Calculated properties

Task: estimate the ωB97M-V/C-PCM//B3LYP-D4 result for the aqueous reaction HF + H16OSi10 (SMILES O[Si]12[SiH2][SiH]3[SiH2][SiH]([SiH2][SiH]([SiH2]3)[SiH2]1)[SiH2]2) → H17FOSi10 (SMILES O[Si]1(F)[SiH2][SiH]2[SiH2][SiH]([SiH3])[SiH2][SiH]([SiH2]2)[SiH2]1) (non-ionized species at 1 mol·L⁻¹ in pure water, solvent not modeled explicitly) (remark: checked against only a few measurements).
Answer: Δ_rG(25 °C) -90.2 kJ/mol

Q: What does PBE0-D3(BJ)/SMD//B3LYP-D4 give for the aqueous-phase reaction between Si(NH2)3(NHBH2) and H3PO4 giving Si(NH2)3(OP(O)(OH)2) and BH2(NH2) (non-ionized species at 1 mol·L⁻¹ in pure water, solvent not modeled explicitly) (remark: checked against only a few measurements)?
A: The Δ_rG(25 °C) is -94.7 kJ/mol.

Task: estimate the DLPNO-CCSD(T)/CBS//B3LYP-D4 plus ωB97M-V/SMD solvation result for the aqueous reaction SiF(NHSiH3)3 + NH3 → SiH3(NH2) + SiF(NH2)(NHSiH3)2 (undissociated molecules at 1 mol/L in pure water, no explicit solvent) (remark: checked against only a few measurements).
Answer: Δ_rG(25 °C) 9.3 kJ/mol

Task: estimate the ωB97M-V/C-PCM//B3LYP-D4 result for the transformation of SiF3(SiH3) plus H2O2 into SiF3(OSiH3) plus H2O under aqueous conditions (non-ionized species at 1 mol·L⁻¹ in pure water, solvent not modeled explicitly) (remark: checked against only a few measurements).
Answer: Δ_rG(25 °C) -536.7 kJ/mol

Task: estimate the r²SCAN-D4/SMD//B3LYP-D4 result for the aqueous reaction Cl2 + Ga(OH)2(AsH2)(H2O) → AsH2Cl + GaCl(OH)2(H2O) (undissociated molecules at 1 mol/L in pure water, no explicit solvent) (remark: checked against only a few measurements).
Answer: Δ_rG(25 °C) -277.8 kJ/mol

Q: What does ωB97M-V/C-PCM//B3LYP-D4 give for the aqueous reaction HF + H8OSi4 (SMILES O[SiH]1[SiH2][SiH2][SiH2]1) → SiHF(OH)(SiH2SiH2SiH3) (non-ionized species at 1 mol·L⁻¹ in pure water, solvent not modeled explicitly) (remark: checked against only a few measurements)?
A: The Δ_rG(25 °C) is -159.9 kJ/mol.

Task: estimate the ωB97M-V/SMD//B3LYP-D4 result for the transformation of CH3C(O)OOH plus SiF(SiH3)3 into CH3COOH plus SiF(SiH3)2(OSiH3) under aqueous conditions (non-ionized species at 1 mol·L⁻¹ in pure water, solvent not modeled explicitly) (remark: checked against only a few measurements).
Answer: Δ_rG(25 °C) -521.2 kJ/mol and ΔE_elec of reaction -528.0 kJ/mol

Task: estimate the LC-ωPBE-D3(BJ)/SMD//B3LYP-D4 result for the reaction in water with HF and SiF3(OB(OH)2) as reactants and SiF4 and B(OH)3 as products (non-ionized species at 1 mol·L⁻¹ in pure water, solvent not modeled explicitly) (remark: ωB97M-V favors borates' fluorination far too much, to judge by measurements; the continuum hydrates HF too weakly).
Answer: Δ_rG(25 °C) -24.7 kJ/mol

Q: What does ωB97M-V/SMD//B3LYP-D4 give for H2O(aq) + Ga(OH)2(OGaF2(H2O))(H2O)(aq) → GaF2(OH)(H2O)(aq) + Ga(OH)3(H2O)(aq) (non-ionized species at 1 mol·L⁻¹ in pure water, solvent not modeled explicitly) (remark: checked against only a few measurements)?
A: The Δ_rG(25 °C) is 35.7 kJ/mol and the ΔE_elec of reaction is 61.7 kJ/mol.

Q: What does r²SCAN-D4/SMD//B3LYP-D4 give for the aqueous reaction H3PO4 + Y(OH)2(OY(OH)2(H2O))(H2O) → Y(OH)2(OP(O)(OH)2)(H2O) + Y(OH)3(H2O) (non-ionized species at 1 mol·L⁻¹ in pure water, solvent not modeled explicitly) (remark: checked against only a few measurements)?
A: The Δ_rG(25 °C) is -31.8 kJ/mol.

Q: What does DLPNO-CCSD(T)/CBS//B3LYP-D4 plus ωB97M-V/SMD solvation give for the reaction in water with HF and Sn(OH)2(CH3)(OSn(OH)3) as reactants and Sn(OH)3(CH3) and SnF(OH)3 as products (non-ionized species at 1 mol·L⁻¹ in pure water, solvent not modeled explicitly) (remark: checked against only a few measurements; the continuum hydrates HF too weakly)?
A: The Δ_rG(25 °C) is -22.8 kJ/mol.

Task: estimate the DLPNO-CCSD(T)/CBS//B3LYP-D4 plus ωB97M-V/SMD solvation result for the transformation of HF plus GeH(OH)(SiH3)2 into GeHF(OH)(SiH3) plus SiH4 under aqueous conditions (non-ionized species at 1 mol·L⁻¹ in pure water, solvent not modeled explicitly) (remark: checked against only a few measurements; the continuum hydrates HF too weakly).
Answer: Δ_rG(25 °C) -56.2 kJ/mol

Task: estimate the r²SCAN-D4/SMD//B3LYP-D4 result for the transformation of SiHF3 plus H2O2 into H2O plus SiF3(OH) under aqueous conditions (non-ionized species at 1 mol·L⁻¹ in pure water, solvent not modeled explicitly) (remark: checked against only a few measurements).
Answer: Δ_rG(25 °C) -442.3 kJ/mol

Q: What does DLPNO-CCSD(T)/CBS//B3LYP-D4 plus ωB97M-V/SMD solvation give for the transformation of HF plus SiH2(OH)(PH2) into SiH2F(OH) plus PH3 under aqueous conditions (non-ionized species at 1 mol·L⁻¹ in pure water, solvent not modeled explicitly) (remark: checked against only a few measurements; the continuum hydrates HF too weakly)?
A: The Δ_rG(25 °C) is -119.6 kJ/mol.

Task: estimate the r²SCAN-D4/SMD//B3LYP-D4 result for the aqueous reaction H3PO4 + Si(OH)3(OSi(OH)2(NHSiH3)) → SiH3(NH2) + Si(OH)2(OSi(OH)3)(OP(O)(OH)2) (non-ionized species at 1 mol·L⁻¹ in pure water, solvent not modeled explicitly) (remark: checked against only a few measurements).
Answer: Δ_rG(25 °C) -43.3 kJ/mol

Q: What does DLPNO-CCSD(T)/CBS//B3LYP-D4 plus ωB97M-V/SMD solvation give for HBr(aq) + Ga(OH)2(NHGa(OH)2(H2O))(H2O)(aq) → Ga(OH)2(NH2)(H2O)(aq) + GaBr(OH)2(H2O)(aq) (non-ionized species at 1 mol·L⁻¹ in pure water, solvent not modeled explicitly) (remark: checked against only a few measurements)?
A: The Δ_rG(25 °C) is -86.0 kJ/mol.

Q: What does PBE0-D3(BJ)/SMD//B3LYP-D4 give for the aqueous reaction H3PO4 + Si(OH)3(OBF2) → P(O)(OH)2(OBF2) + Si(OH)4 (undissociated molecules at 1 mol/L in pure water, no explicit solvent) (remark: checked against only a few measurements)?
A: The Δ_rG(25 °C) is 18.5 kJ/mol.

Task: estimate the LC-ωPBE-D3(BJ)/SMD//B3LYP-D4 result for the reaction in water with HCl and Ti(OH)3(OSi(OH)3) as reactants and Si(OH)4 and TiCl(OH)3 as products (non-ionized species at 1 mol·L⁻¹ in pure water, solvent not modeled explicitly) (remark: checked against only a few measurements).
Answer: Δ_rG(25 °C) -28.0 kJ/mol

Task: estimate the ωB97M-V/SMD//B3LYP-D4 result for NH2OH(aq) + Ga(OH)2(NHGa(OH)2(H2O))(H2O)(aq) → Ga(OH)2(ONH2)(H2O)(aq) + Ga(OH)2(NH2)(H2O)(aq) (non-ionized species at 1 mol·L⁻¹ in pure water, solvent not modeled explicitly) (remark: checked against only a few measurements).
Answer: Δ_rG(25 °C) -34.0 kJ/mol and ΔE_elec of reaction -23.7 kJ/mol

Q: What does LC-ωPBE-D3(BJ)/SMD//B3LYP-D4 give for the transformation of CH3C(O)OOH plus Ge(GeH3)4 into CH3COOH plus Ge(GeH3)3(OGeH3) under aqueous conditions (non-ionized species at 1 mol·L⁻¹ in pure water, solvent not modeled explicitly) (remark: checked against only a few measurements)?
A: The Δ_rG(25 °C) is -330.0 kJ/mol.

Task: estimate the DLPNO-CCSD(T)/CBS//B3LYP-D4 plus ωB97M-V/SMD solvation result for the transformation of Si(CH3)4 plus H2O into CH4 plus Si(OH)(CH3)3 under aqueous conditions (non-ionized species at 1 mol·L⁻¹ in pure water, solvent not modeled explicitly) (remark: checked against only a few measurements).
Answer: Δ_rG(25 °C) -98.8 kJ/mol

Q: What does ωB97M-V/SMD//B3LYP-D4 give for the reaction CH3COOH + Ge(OH)3(OGe(OH)3) → Ge(OH)3(OC(O)(CH3)) + Ge(OH)4 in aqueous solution (non-ionized species at 1 mol·L⁻¹ in pure water, solvent not modeled explicitly) (remark: checked against only a few measurements)?
A: The Δ_rG(25 °C) is 4.3 kJ/mol and the ΔE_elec of reaction is 11.2 kJ/mol.

Task: estimate the DLPNO-CCSD(T)/CBS//B3LYP-D4 plus ωB97M-V/SMD solvation result for the transformation of HF plus SiHF(OH)2 into SiF2(OH)2 plus H2 under aqueous conditions (non-ionized species at 1 mol·L⁻¹ in pure water, solvent not modeled explicitly) (remark: checked against only a few measurements; the continuum hydrates HF too weakly).
Answer: Δ_rG(25 °C) -116.6 kJ/mol

Task: estimate the PBE0-D3(BJ)/SMD//B3LYP-D4 result for the transformation of Si(OH)2(CH3)(NHSiH3) plus H2O into Si(OH)3(CH3) plus SiH3(NH2) under aqueous conditions (non-ionized species at 1 mol·L⁻¹ in pure water, solvent not modeled explicitly) (remark: checked against only a few measurements).
Answer: Δ_rG(25 °C) -35.1 kJ/mol

Q: What does ωB97M-V/C-PCM//B3LYP-D4 give for the aqueous reaction SiF(OSiH3)3 + NH3 → SiF(NH2)(OSiH3)2 + SiH3(OH) (undissociated molecules at 1 mol/L in pure water, no explicit solvent) (remark: checked against only a few measurements)?
A: The Δ_rG(25 °C) is 50.0 kJ/mol.

Task: estimate the PBE0-D3(BJ)/SMD//B3LYP-D4 result for the aqueous reaction HCl + Hf(OH)3(NH2) → NH3 + HfCl(OH)3 (undissociated molecules at 1 mol/L in pure water, no explicit solvent) (remark: checked against only a few measurements).
Answer: Δ_rG(25 °C) -120.5 kJ/mol

Task: estimate the LC-ωPBE-D3(BJ)/SMD//B3LYP-D4 result for the aqueous reaction H2O + [Si(OH)3(OB(OH)3)]⁻ → [B(OH)4]⁻ + Si(OH)4 (non-ionized species at 1 mol·L⁻¹ in pure water, solvent not modeled explicitly) (remark: checked against only a few measurements).
Answer: Δ_rG(25 °C) 10.7 kJ/mol

Q: What does PBE0-D3(BJ)/SMD//B3LYP-D4 give for the aqueous reaction S(O)2(OH)(OOH) + Si(OH)3(CH2SiH3) → H2SO4 + Si(OH)3(OCH2SiH3) (undissociated molecules at 1 mol/L in pure water, no explicit solvent) (remark: checked against only a few measurements)?
A: The Δ_rG(25 °C) is -321.5 kJ/mol.

Q: What does LC-ωPBE-D3(BJ)/SMD//B3LYP-D4 give for the aqueous reaction H2O + Si(OH)3(OSiF2(OSi(OH)3)) → Si(OH)4 + Si(OH)3(OSiF2(OH)) (non-ionized species at 1 mol·L⁻¹ in pure water, solvent not modeled explicitly) (remark: checked against only a few measurements)?
A: The Δ_rG(25 °C) is 6.0 kJ/mol.

Q: What does PBE0-D3(BJ)/SMD//B3LYP-D4 give for the transformation of H2O plus SiH2(SiH3)2 into SiH2(OH)(SiH3) plus SiH4 under aqueous conditions (non-ionized species at 1 mol·L⁻¹ in pure water, solvent not modeled explicitly) (remark: checked against only a few measurements)?
A: The Δ_rG(25 °C) is -51.1 kJ/mol.

Task: estimate the LC-ωPBE-D3(BJ)/SMD//B3LYP-D4 result for the reaction CH3COOH + Ta(O)(OH)2(OTa(O)(OH)2) → Ta(O)(OH)2(OC(O)(CH3)) + Ta(O)(OH)3 in aqueous solution (non-ionized species at 1 mol·L⁻¹ in pure water, solvent not modeled explicitly) (remark: checked against only a few measurements).
Answer: Δ_rG(25 °C) 28.1 kJ/mol

Task: estimate the ωB97M-V/C-PCM//B3LYP-D4 result for the transformation of HF plus SiCl3(OH) into HCl plus SiFCl2(OH) under aqueous conditions (non-ionized species at 1 mol·L⁻¹ in pure water, solvent not modeled explicitly) (remark: checked against only a few measurements).
Answer: Δ_rG(25 °C) -47.2 kJ/mol